Calculated properties

[r2SCAN] Dy1 Na1 O6 Ti2 in Pmc2₁: electronic permittivity by r2SCAN = 5.28
[r2SCAN] Ba8 S16 Si1 Ti3 in Pm: electronic permittivity by r2SCAN = 5.04
[r2SCAN] elpasolite cesium sodium yttrium fluoride in Fm3̄m: electronic permittivity by r2SCAN = 2.19
[r2SCAN] beryllium aluminium oxide (BeAl₂O₄) in R32: electronic permittivity by r2SCAN = 2.26
[r2SCAN] TlPaO4 in R-3m: electronic permittivity by r2SCAN = 6.43
[r2SCAN] Ag1 As2 Li1 Te4 in C2/m: electronic permittivity by r2SCAN = 22.86
[r2SCAN] Ag2 Cs1 P1 S4 in C2: electronic permittivity by r2SCAN = 5.01
[r2SCAN] scandium orthoaluminate (ScAlO₃) in R3m: electronic permittivity by r2SCAN = 3.76